Simulation summary

compound & system & theory & remark & nuclear quadrupole coupling constant C_Q of ¹⁷O [MHz] & EFG tensor asymmetry \\
\hline
reduced-density amorphous InGaZnO$_{4}$ (ρ = 5.24 g cm⁻³) & O atom (bonded to 1 In and 2 Ga; 3.73 Å from the defect) at interstitial H (charge +1; as a hydroxyl; nearest metals Ga at 2.4 Å, Zn at 2.4 Å, In at 3.1 Å, Ga at 3.3 Å and Ga at 3.3 Å) & r2SCAN meta-GGA & such values missed their lab check; a learned potential made the glass & 5.60 & 0.39 \\